free film of brookite (Pbca) TiO2, with water at a chemical potential of -1.5 eV from a free molecule's energy at 0 K, from bulk and surface energies alone / one-shot HSE06 on r²SCAN+rVV10 orbitals and geometries (remark: the same calculation in r2SCAN+rVV10 missed its lab check; probably wrong, as the bulk phases come out in the wrong order) / thickness above which it is more stable than the rutile (P42/mnm) phase (at that phase's density): 2.5 nm